Simulation summary

formula  symmetry  system  functional  remark  energy ħω_pl of the lowest plasma resonance (highest-conductivity or mean polarisation) [eV]
BaTeF  P4/nmm, tetragonal  -  r²SCAN, for the best-conducting or the mean polarisation  -  3.12
Nd3Th4N7  R3  -  r²SCAN, for the best-conducting or the mean polarisation  -  2.11
Lu3AsSeS  Imm2  wavelength: 633, thickness: 10  r²SCAN, for the best-conducting or the mean polarisation  -  2.06
ScIr2O6  P-31m, trigonal  -  r²SCAN, for the best-conducting or the mean polarisation  -  1.55
MgIn2  P4/nmm, tetragonal  -  r²SCAN+rVV10, for the best-conducting or the mean polarisation  -  11.19
Sc17Ti18N36  C2/m, monoclinic  -  r²SCAN, for the best-conducting or the mean polarisation  above a zero of ε1 at 1.80 eV that is too damped to count  13.10
Pa2Fe3Co  Cm, monoclinic  -  r²SCAN, for the best-conducting or the mean polarisation  above a zero of ε1 at 1.53 eV that is too damped to count  15.00
In2MoS2  P-6m2, hexagonal  -  r²SCAN, for the best-conducting or the mean polarisation  above a zero of ε1 at 4.28 eV that is too damped to count  9.30
Ba3La2Te10  I4/mmm, tetragonal  -  r²SCAN, for the best-conducting or the mean polarisation  -  2.30
layered perovskite Sr2MoO4  -  -  r²SCAN, for the best-conducting or the mean polarisation  -  0.97
Li3BC2  C2/m  -  r²SCAN, for the best-conducting or the mean polarisation  -  3.44
Sc2HfN3  P-3m1, trigonal  -  r²SCAN, for the best-conducting or the mean polarisation  -  2.09